monoclinic GaAl7N8 (Cm), substitutional chromium impurity at the gallium site, an ordered alloy | DD-RSH-CAM | Cr–N nearest-neighbour bond length for charge -2 2.15 Å | displacement of Cr from the lattice site in charge state -2 0.08 Å
beta-Si3N4, substitutional chromium impurity at the silicon site | DD-RSH-CAM | Cr–N nearest-neighbour bond length for charge -2 1.96 Å | displacement of Cr from the lattice site in charge state -2 0.05 Å
monoclinic YAl3N4 (Cm), substitutional chromium impurity at the aluminum site, an ordered alloy, on the 2a site with 4 N neighbours at a mean 1.95 Å | r2SCAN | Cr–N nearest-neighbour bond length for charge +3 1.70 Å | displacement of Cr from the lattice site in charge state +3 0.06 Å | Cr–N nearest-neighbour bond length for charge +2 1.75 Å | displacement of Cr from the lattice site in charge state +2 0.05 Å | Cr–N nearest-neighbour bond length for charge +1 1.80 Å | displacement of Cr from the lattice site in charge state +1 0.06 Å
monoclinic ScAl7N8 (Cm), substitutional chromium impurity at the aluminum site, an ordered alloy, on the 2a site with 4 N neighbours at a mean 1.91 Å | HSE06 | Cr–N nearest-neighbour bond length for charge -1 2.07 Å | displacement of Cr from the lattice site in charge state -1 0.07 Å | Cr–N nearest-neighbour bond length for charge -2 2.13 Å | displacement of Cr from the lattice site in charge state -2 0.14 Å
orthorhombic Ta3N5 (Cmcm), substitutional chromium impurity at the tantalum site, on the 8f site with 6 N neighbours at a mean 2.09 Å | HSE06 | Cr–N nearest-neighbour bond length for charge +1 1.60 Å | displacement of Cr from the lattice site in charge state +1 0.23 Å | Cr–N nearest-neighbour bond length for charge 0 1.60 Å | displacement of Cr from the lattice site in charge state 0 0.17 Å | Cr–N nearest-neighbour bond length for charge -1 1.88 Å | displacement of Cr from the lattice site in charge state -1 0.10 Å
c-BN, substitutional chromium impurity at the boron site | DD-RSH-CAM (remark: this charge state isn't settled) | Cr–N nearest-neighbour bond length for charge -2 1.87 Å | displacement of Cr from the lattice site in charge state -2 0.00 Å